Task: estimate the r²SCAN+rVV10 result for SiF4 (I-43m).
Answer: density 2.40 g/cm³, energy above competing phases -3327 meV/atom and cohesive energy 5.07 eV/atom
Measurements on it find a density of 2.18 g/cm³.

Q: What does vdW-DF-cx give for rhombohedral bismuth scandium telluride (BiScTe3) (R3m)?
A: The density is 6.76 g/cm³ and the energy above competing phases is 23 meV/atom.

Task: estimate the DFT-r2SCAN result for Nb13V26C26O (R-3) (no spin).
Answer: density 6.54 g/cm³, cohesive energy 6.75 eV/atom and states at Fermi level 0.523 per eV per atom

Task: estimate the DFT-r2SCAN result for La2MgPd2 (P4/mbm).
Answer: density 6.83 g/cm³, energy above competing phases -4 meV/atom, cohesive energy 4.29 eV/atom and states at Fermi level 0.66 per eV per atom

Q: What does DFT-r2SCAN give for rhombohedral barium praseodymium tantalum oxide (Ba2PrTaO6) (R-3)?
A: The density is 7.17 g/cm³ and the energy above competing phases is -38 meV/atom.

Q: What does r²SCAN+rVV10 give for trigonal silver titanium sulfide (AgTi6S12) (P-31m)?
A: The density is 3.55 g/cm³, the cohesive energy is 5.09 eV/atom and the states at Fermi level is 0.337 per eV per atom.

Q: What does r²SCAN+rVV10 give for orthorhombic intermetallic Sr2AuZn (Amm2)?
A: The density is 6.12 g/cm³, the energy above competing phases is 8 meV/atom, the cohesive energy is 2.84 eV/atom and the states at Fermi level is 0.62 per eV per atom.

Q: What does DFT-r2SCAN give for cubic scandium molybdenum nitride (Sc3MoN4) (I-43m)?
A: The density is 5.47 g/cm³, the energy above competing phases is -35 meV/atom and the cohesive energy is 6.41 eV/atom.

Q: What does r²SCAN+rVV10 give for hexagonal rubidium magnesium chloride (P6_3/mmc)?
A: The density is 2.84 g/cm³, the energy above competing phases is -10 meV/atom and the cohesive energy is 3.62 eV/atom.
When RbMgCl3 (6H, P63/mmc) is measured, the density is 2.77 g/cm³ (single crystal).

Q: What does DFT-r2SCAN give for monoclinic CuIn2AsTe2 (Cc)?
A: The density is 5.79 g/cm³, the energy above competing phases is 15 meV/atom and the cohesive energy is 3.04 eV/atom.

Q: What does DFT-r2SCAN give for tetragonal intermetallic Sc5Au4Tl (P4/mmm)?
A: The density is 10.05 g/cm³, the energy above competing phases is 7 meV/atom, the cohesive energy is 4.32 eV/atom and the states at Fermi level is 0.66 per eV per atom.

Q: What does DFT-r2SCAN give for monoclinic Bi4B6O15 (C2/c)?
A: The density is 7.35 g/cm³, the energy above competing phases is 1 meV/atom and the cohesive energy is 5.67 eV/atom.

Task: estimate the DFT-r2SCAN result for La2Zr2O7 (Fd-3m).
Answer: density 6.01 g/cm³, energy above competing phases -56 meV/atom and cohesive energy 7.35 eV/atom
Experimentally, La2Zr2O7 (Fd-3m) has a density of 6.05 g/cm³ (pyrochlore, ceramic, theoretical X-ray density, XRD lattice constant).

Q: What does r²SCAN+rVV10 give for orthorhombic sodium cadmium fluoride (Na2CdF4) (Pbam)?
A: The density is 4.23 g/cm³, the energy above competing phases is 23 meV/atom and the cohesive energy is 3.78 eV/atom.

Q: What does DFT-r2SCAN give for CoHf7Zr8O32 (I-42m)?
A: The density is 7.86 g/cm³, the energy above competing phases is 67 meV/atom and the cohesive energy is 7.40 eV/atom.

Task: estimate the LAK result for orthorhombic niobium beryllium silicide (Nb2Be3Si) (Fmmm).
Answer: density 5.38 g/cm³ and states at Fermi level 0.20 per eV per atom

Q: What does r²SCAN+rVV10 give for monoclinic Ge3AsP2 (C2/m)?
A: The density is 4.41 g/cm³, the energy above competing phases is 1 meV/atom and the cohesive energy is 3.75 eV/atom.

Q: What does DFT-r2SCAN give for L11 PdPt?
A: The density is 16.60 g/cm³, the energy above competing phases is -4 meV/atom, the cohesive energy is 4.91 eV/atom and the states at Fermi level is 1.77 per eV per atom.

Q: What does DFT-r2SCAN give for perovskite gadolinium scandate?
A: The density is 6.64 g/cm³, the energy above competing phases is -6 meV/atom and the cohesive energy is 7.11 eV/atom.
Experiment gives it a density of 6.638 g/cm³ (perovskite, from unit-cell volume).

Task: estimate the r²SCAN+U result for Sr3NiV12O32 (Cm).
Answer: density 3.71 g/cm³ and energy above competing phases 31 meV/atom

Task: estimate the DFT-r2SCAN result for cubic palladium nitride (Pd32N) (Pm-3m) (nonmagnetic calculation).
Answer: density 11.67 g/cm³, cohesive energy 4.07 eV/atom and states at Fermi level 1.781 per eV per atom

Q: What does DFT-r2SCAN give for hexagonal intermetallic HoCuPb (P6_3/mmc)?
A: The density is 10.90 g/cm³, the energy above competing phases is 100 meV/atom and the states at Fermi level is 0.30 per eV per atom.

Q: What does DFT-r2SCAN give for tetragonal yttrium titanium nitride (Y4TiN5) (I4)?
A: The density is 5.75 g/cm³, the energy above competing phases is 92 meV/atom, the cohesive energy is 6.38 eV/atom and the states at Fermi level is 0.17 per eV per atom.

Q: What does DFT-r2SCAN give for orthorhombic intermetallic SrLa4Pt4 (Pnma)?
A: The density is 9.90 g/cm³, the energy above competing phases is 48 meV/atom, the cohesive energy is 5.55 eV/atom and the states at Fermi level is 0.75 per eV per atom.